We ran r2SCAN ΔSCF on r2SCAN+rVV10 geometries on a surface O atom (bonded to 2 Hf; 0.7 Å below the adsorbate-free surface's top heavy atom) beside the adsorbed product of the step O-H* + (O)2Hf(NEtMe)2* → (O)3Hf(NEtMe)* + HNEtMe (earlier: Hf(NEtMe)4 binds at O-H and loses NEtMe as HNEtMe, then the grafted group loses NEtMe as HNEtMe to another O-H) on hydroxylated monoclinic HfO<sub>2</sub>(001) surface (7.6 bridging OH/nm²) (adsorption density 0.95 nm⁻²) (remark: its lab check passed, but had no case like this; the product may have lower forms) and found that its O 1s binding energy (referenced to the vacuum level of the adsorbate-free surface, calibrated to one measured line) is 534.64 eV, its XPS chemical shift of O 1s from the substrate component is -0.67 eV, its initial-state contribution to the O 1s core-level shift relative to the substrate peak is -0.71 eV and its final-state relaxation term in BE(O 1s) − BE(substrate O 1s) is 0.04 eV.
We ran PBEsol on rescaled r2SCAN geometries on a freestanding (10-11) thin film (t = 1.9 nm) of Re (P6<sub>3</sub>/mmc) (18-atomic-layer slab, Re-terminated on both sides with an unrelaxed first interlayer spacing of 0.35 Å) (remark: this method missed its lab check on elements' work functions) and found that its WF is 5.05 eV.
We ran r2SCAN meta-GGA on an ordered alloy with rhodium at a site fraction x = 1/16 on the ruthenium sublattice of Ru (P6<sub>3</sub>/mmc) (cell formula Ru<sub>15</sub>Rh, SG P-6m2, charge 0, tensile axis [0001], other σ<sub>ij</sub> = 0) and found that its lateral strain ε<sub>lat</sub> parallel to [2-1-10] at 1% axial extension is -0.2 %, its lateral strain ε<sub>lat</sub> parallel to [2-1-10] at 2.5% axial extension is -0.5 %, its lateral strain ε<sub>lat</sub> parallel to [2-1-10] at 5% axial extension is -1.0 %, its lateral strain ε<sub>lat</sub> parallel to [2-1-10] at 7.5% axial extension is -1.3 %, its lateral strain ε<sub>lat</sub> parallel to [2-1-10] at 8.8% axial extension is -1.5 % and its lateral strain ε<sub>lat</sub> parallel to [2-1-10] at 10% axial extension is -1.8 %.
We ran HSE06 ΔSCF on r2SCAN+rVV10 geometries on an O atom (in CO; bonded to C; accepting an H bond from N) of reacted CO (turned into CH2NO (with NH2 from the slab, on Ga)) on GaN(10-10), with one NH2 on each top Ga and one H on each top N (coverage 1.01 per nm²) (remark: its lab check passed, but had no case like this; other products may be lower) and found that its O 1s binding energy (referenced to the vacuum level of the adsorbate-free surface, calibrated to one measured line) is 535.36 eV.
We ran r2SCAN molecular dynamics on one impact of a neutral 50 eV Ar atom on Si(111) fully capped with H on top Si sites, 5.2 nm⁻² of which have been exchanged for F (normal incidence, impact parameters 1.28 Å to F (1.6 Å above the surface) and 1.25 Å to Si (0.1 Å below), slab at 0 K, depth measured from the topmost host atom, positive inward) (remark: one trajectory, not a mean) and found that its change in potential energy ΔU at t = 0.8 fs is -0.01 eV, its change in potential energy ΔU at t = 5 fs is 0.09 eV, its change in potential energy ΔU at t = 9.2 fs is 1.07 eV, its change in potential energy ΔU at t = 13.4 fs is 4.99 eV, its change in potential energy ΔU at t = 17.8 fs is 6.80 eV and its change in potential energy ΔU at t = 22.5 fs is 3.80 eV.
When a Ga atom (bonded to 5 O; 3.70 Å from the defect) at an O vacancy holding one H (charge +1; as H on metal; the missing O was bonded to 3 Ga; nearest metals Ga at 1.9 Å, Ga at 2.2 Å, Ga at 2.6 Å, Ga at 2.7 Å and Ga at 2.9 Å) in a-Ga<sub>2</sub>O<sub>3</sub> is calculated with HSE06 on r2SCAN geometries (remark: such values missed their lab check; a learned potential made the glass), the NQCC C_Q for Ga-71 is 24.1 MHz.
When an interstitial Pt atom in Ta<sub>3</sub>N<sub>5</sub> (Cmcm) is calculated with r2SCAN with HSE06 band edges (remark: a lower state may be missing; a further charge may be stable; a charge may not be stable), the most positive stable charge state is 4 e.
When a Zn atom (bonded to 4 O; 3.07 Å from the defect) at an O vacancy (charge +2; the missing O was bonded to 2 In and 1 Zn; nearest metals Zn at 2.3 Å, In at 2.3 Å, In at 2.5 Å, Zn at 3.0 Å and Zn at 3.1 Å) in amorphous In-Zn oxide (In:Zn = 5:1) is calculated with r2SCAN meta-GGA (remark: such values missed their lab check; a learned potential made the glass), the C_Q(⁶⁷Zn) is -18.6 MHz and the EFG tensor asymmetry is 0.67.
When a free-standing 2.93 nm thick (100) film of HfN (Fm-3m) (13 atomic layers, 300 K, current along [011], by projection on atomic spheres) is calculated with r2SCAN meta-GGA, the G<sub>layer</sub>/G<sub>total</sub> (ballistic, layer 7 from the top, Hf/N) is 8.0 %.
When Sr on Al's site in wurtzite AlN (P63mc) (net spin 1 μB at charge 0 and 0 μB at charge -1) is calculated with HISS (remark: from an extrapolated curve; such barriers missed their lab check, and real ones can be far lower), the classical hole-capture energy barrier from the crossing of the configuration-coordinate curves, initial charge -1 is 0.20 eV.
We ran LAK on r2SCAN geometries on an O atom (bonded to 2 In and 1 Ga at 1.83 to 2.14 Å) in amorphous mixed oxide of indium, gallium and zinc in the atomic proportions 3:2:1 (defect-free quenched configuration #7) (remark: such values missed their lab check; a learned potential made the glass) and found that its nuclear quadrupole coupling constant C_Q of ¹⁷O is 4.91 MHz.
When a substitutional Hf impurity at the Si site paired with a substitutional Mg impurity at the Si site in α-quartz SiO<sub>2</sub> (P3<sub>2</sub>21) (most favourable atomic arrangement for each defect charge) is calculated with HSE06 hybrid DFT (remark: depends on the cell's size; not checked against measurements), the V<sub>rel</sub> (q = -1, E<sub>F</sub> = VBM) is 31.7 Å^3 and the ΔV<sub>rel</sub> (q = -1, E<sub>F</sub> = E<sub>C</sub>) is 14.8 Å^3.
When a substitutional Ca impurity at the Al site paired with a substitutional F impurity at the O site in alpha-Al<sub>2</sub>O<sub>3</sub> (R-3c) (charge +1, spin 1/2, about C1 symmetry, nucleus: F with 2 Al at 1.83 to 1.99 Å and 1 Ca at 2.10 Å, part of the defect, 5.73 Å from the atom with the most spin) is calculated with DD-PBE0 on HSE06 geometries, the isotropic ¹⁹F hyperfine coupling constant is -0.81 MHz, the axial component b of the fluorine-19 hyperfine interaction (A∥ = a<sub>iso</sub> + 2b) is 0.90 MHz and the net spin within the atom's Voronoi cell is 0.000 electrons.
We ran r2SCAN+rVV10 on one H2 molecule in La<sub>2</sub>Si<sub>2</sub>O<sub>7</sub> (amorphous) (at one cell's bottleneck, in a ring of 2 La, 4 Si and 6 O atoms, centred 1.79 Å from the nearest atom of the undisturbed glass, closest contact H to O 2.05 Å) (remark: not checked against measurements; a learned potential made the glass; bonds of the glass change) and found that its energy barrier for permeation from the gas phase to the highest saddle point on the most favourable path through the glass is 0.72 eV, its energy barrier for diffusion along the easiest path through the glass (highest point minus lowest-energy site) is 0.82 eV and its zero-point energy (ZPE) correction to the energy barrier for permeation is 0.13 eV.
We ran r2SCAN ΔSCF on r2SCAN+rVV10 geometries on a C atom (in C5H4N; bonded to N and C, and to O of the surface) of reacted pyridine (split into C5H4N (on O and Pt) and H (on Pt)) on Pt(111), with a quarter layer of O in fcc hollows (2×2) (coverage 0.94 per nm²) (remark: not checked against measurements; other products may be lower) and found that its core-level C 1s binding-energy shift (relative to C bonded to H, N and C in gaseous pyridine, after adding the adsorbate-free surface's work function) is 0.87 eV, its initial-state part of the C 1s shift (relative to C bonded to H, N and C in gaseous pyridine, after adding the adsorbate-free surface's work function) is 3.15 eV and its final-state (screening) part of the C 1s shift (relative to C bonded to H, N and C in gaseous pyridine, after adding the adsorbate-free surface's work function) is -2.28 eV.
We ran r2SCAN + T-matrix on a substitutional P impurity at the Be site in bromellite (BeO) (charge state +1) (remark: not checked against measurements; the defect's scattering is probably a little low; a charged defect's resonance can depend on the cell's size) and found that its minimum resonant phonon-scattering frequency, sharp or broad, from the phase shifts δ(ω) is 3.0 THz.
We ran HSE06 on r2SCAN geometries on an O atom (bonded to 1 In, 1 Ga and 1 Zn; 3.03 Å from the defect) at interstitial H (charge -1; as a hydroxyl; nearest metals Zn at 2.4 Å, In at 2.7 Å, In at 2.8 Å, In at 2.8 Å and Ga at 3.4 Å) in amorphous mixed oxide of indium, gallium and zinc in the atomic proportions 4:2:3 (remark: such values missed their lab check; a learned potential made the glass; it may ionize in a larger cell; metals trap two of the electrons, and in HSE06 such forms are almost never as stable as charge +1; includes a lasting rearrangement of the glass) and found that its nuclear quadrupole coupling constant C_Q of ¹⁷O is 3.16 MHz.
When a substitutional vanadium impurity at the Si site paired with a Si vacancy in 4H-SiC (4H host, -1 charge state, spin-1 center at hexagonal and quasi-cubic Si sites, symmetry close to Cs) is calculated with DD-PBE0 on HSE06 geometries (remark: such values missed their lab check; not corrected for spin contamination; values under 150 MHz may be the supercell's), the spin-spin contribution to the zero-field splitting D is 1896 MHz and the magnitude of the spin-spin contribution to the fine-structure parameter E is 137 MHz.
We ran harmonic transition-state theory on rev-vdW-DF2 on the formation of IrO* and chd* from IrO(chd)* on the Ir(111) facet (chd: 1,3-cyclohexadiene) (remark: this method missed its lab check on barriers; an adsorbate's ring lies on the surface, and has nearly left its metal) and found that its log10(k<sub>1</sub>/s⁻¹), forward step, T = 200 °C is -2.4, its log10(k<sub>1</sub>/s⁻¹), forward step, T = 300 °C is 0.2 and its log10(k<sub>1</sub>/s⁻¹), forward step, T = 400 °C is 2.0.
We ran HSE06 hybrid DFT on Pt on In's site in InAl3P4 (P-43m) (an ordered alloy) and found that its nearest-neighbour Pt–P distance, charge state -1 is 2.35 Å, its displacement of Pt from the lattice site in charge state -1 is 0.16 Å, its nearest-neighbour Pt–P distance, charge state -2 is 2.36 Å and its displacement of Pt from the lattice site in charge state -2 is 0.01 Å.
When NH<sub>3</sub>(a) → NH<sub>2</sub>(a) + H(a) on Ti<sub>5</sub>Si<sub>3</sub>(0001)-Si/Ti is calculated with optB88-vdW//rev-vdW-DF2 (remark: not checked against measurements; the program warned about an electronic state), the reaction energy E<sub>rxn</sub>, non-interacting separate adsorbates is -1.64 eV.
We ran RPBE//rev-vdW-DF2 on the reaction cyclo[CCCHCHCHCH]* + O* → cyclo[CCCCHCHCH]* + OH* on Rh(100) and found that its activation energy E<sub>a</sub> (reference: reactants adsorbed separately) is 1.21 eV.
We ran DFT (PBEsol) on Rh6 adsorbed on clean wurtzite ZnO(10-10) (putative global minimum, unreacted with the surface) (remark: the same calculation in r2SCAN+rVV10 missed its lab check; the intact adatom is only metastable; rests on an intact structure that is metastable against reacting with the surface) and found that its energy gain per atom on clustering of isolated adatoms (positive if clustering is favourable) is 1.88 eV and its binding energy of one atom to the rest of the adsorbed cluster, relative to an isolated adatom (positive if bound) is 2.44 eV.
When an In atom (bonded to 6 O; 3.84 Å from the defect) at interstitial H (charge +1; as a hydroxyl; nearest metals In at 2.5 Å, Zn at 2.6 Å, In at 2.6 Å, Zn at 2.7 Å and Zn at 2.8 Å) in amorphous mixed oxide of indium, gallium and zinc in the atomic proportions 2:1:3 is calculated with LAK on r2SCAN geometries (remark: such values missed their lab check, which had only other elements; a learned potential made the glass), the ¹¹⁵In NQCC (C_Q) is 186 MHz.
When a C atom (bonded to H and 2 C; one of 3 alike) of intact adsorbed pyridine on bare Si0.5Ge0.5(100), with buckled dimers (p(2×2)) (coverage 0.82 per nm²) is calculated with PBEsol ΔSCF on r2SCAN+rVV10 geometries (remark: not checked against measurements; one random arrangement of the alloy; less sure, as electrons probably drifted into a level that the hole pulls down), the core-level C 1s binding-energy shift relative to C bonded to H and 2 C in gaseous pyridine, a mean over 3 such atoms is -0.56 eV.
We ran G0W0@ωB97X-D3(BJ)//ωB97X-D3(BJ) on gaseous CHF2CF2CH2F (name: 1,1,2,2,3-pentafluoropropane) and found that its binding energy of the occupied level numbered 1 from the HOMO, degenerate sets counted once is 12.9 eV, its binding energy of the occupied level numbered 2 from the HOMO, degenerate sets counted once is 14.1 eV, its binding energy of the occupied level numbered 3 from the HOMO, degenerate sets counted once is 14.5 eV, its binding energy of the occupied level numbered 4 from the HOMO, degenerate sets counted once is 15.4 eV, its binding energy of the occupied level numbered 5 from the HOMO, degenerate sets counted once is 15.6 eV and its binding energy of the occupied level numbered 6 from the HOMO, degenerate sets counted once is 16.3 eV.
When a substitutional Al impurity at the Zr site paired with a substitutional Hf impurity at the Zr site in monoclinic ZrO<sub>2</sub> (P2<sub>1</sub>/c) (charge 0, spin 1/2, about C1 symmetry, nucleus: O with 1 Al at 1.85 Å and 2 Zr at 2.04 to 2.16 Å, 2.68 Å from the atom with the most spin) is calculated with HSE06 hybrid DFT (remark: a lower, rearranged state exists), the principal component of A(¹⁷O) with the smallest absolute value is -0.62 MHz, the intermediate-magnitude principal value of the ¹⁷O hyperfine tensor is -0.69 MHz, the ¹⁷O principal hyperfine coupling constant (largest in magnitude) is -16.4 MHz and the core contribution to the ¹⁷O Fermi contact term is 4.17 MHz.
We ran r2SCAN meta-GGA on a substitutional Mg impurity at the Ga site paired with a substitutional S impurity at the As site in ZB GaAs (most favourable atomic arrangement for each defect charge) and found that its defect relaxation volume for q = 0 is 2.6 Å^3, its strain derivative of the formation energy in charge state 0 under tensile biaxial strain in the (001) plane is -13 meV/%, its strain derivative of the defect formation energy for uniaxial stress along [110] (tensile strain positive), charge state 0, minimum over defect orientations is -8 meV/% and its strain derivative of the defect formation energy for uniaxial stress along [110] (tensile strain positive), charge state 0, maximum over defect orientations is -5 meV/%.
When GaP (F-43m) at a substitutional Te doping level of 7.7×10²⁰ cm⁻³ (P-site dopant fraction x = 3.12%) (periodic neutral impurities, r2SCAN lattice of the undoped host, spin-orbit coupling neglected) is calculated with r2SCAN meta-GGA (remark: not checked against measurements), the change in VBM energy due to doping, with the host atom cores as reference is -0.031 eV, the unfolded spectral weight of the valence band maximum is 99 %, the tellurium character of the valence band edge is 3.4 %, the energy shift of the bottom of the conduction band on doping, with the cores of the host atoms lined up is -0.069 eV, the unfolded spectral weight of the conduction band minimum is 94 % and the fraction of the conduction band edge state on tellurium is 2.7 %.
When a surface Mo atom (bonded to H and 10 Mo, and to C of the adsorbate; level with the adsorbate-free surface's top heavy atom) beside intact adsorbed MgCp2 on bare (110)-oriented molybdenum surface (adsorption density 0.89 nm⁻²) is calculated with PBEsol ΔSCF on r2SCAN+rVV10 geometries (remark: its lab check passed, but had no case like this; partly dissociated, with a bond stretched by over 18%), the binding energy of the Mo 3d5/2 photoemission line (zero at the Fermi level, calibrated using one measured line) is 227.70 eV and the XPS chemical shift of Mo 3d5/2 from the substrate component is -0.19 eV.
When a lattice vacancy paired with an interstitial H atom in C (Fd-3m) (spin magnetic moments of 0 and 1 μB in charge states +1 and 0, respectively) is calculated with HSE06 + one-dimensional multiphonon theory (remark: may be a broken-symmetry spin state; other routes probably dominate; such values missed their lab check badly, and real capture can be far faster), the hole-capture cross section of the 0 charge state at room temperature, direct multiphonon process is 1.4e-16 cm², the hole-capture cross section of the 0 charge state at 150 K, direct multiphonon process is 1.8e-16 cm², the hole-capture cross section of the 0 charge state at 450 K, direct multiphonon process is 1.4e-16 cm², the hole capture coefficient C<sub>p</sub> at room temperature by direct multiphonon capture, initial charge state 0 is 2e-09 cm³/s and the thermal activation energy of σ<sub>p</sub> near 300 K, hole capture by the defect in charge state 0 is 0.00 eV.
We ran ωB97X-D3(BJ) on the reactant complex of the gas-phase protolysis SiH3N(CH3)2 + CH3C(O)OH → SiH2(N(CH3)2)(OC(CH3)(O)) + H2 (2S+1 = 1) and found that its entropy minus the summed entropies of the isolated reactants, all at 1 bar and 298 K is -162.9 J/(mol K) and its sum of Hirshfeld atomic charges Σq over the fragment from reactant 1 is 0.10 e.